Calculated properties

GGA-PBE run on zinc-blende cadmium sulfide finished: calculated smallest direct gap = 1.038 eV; vs measured: band gap = 2.42 eV (sphalerite, 298 K)
WC run on ordered Hf₀.₅Zr₀.₂₅Ti₀.₂₅O₂ in Cmmm finished: calculated smallest direct gap = 2.593 eV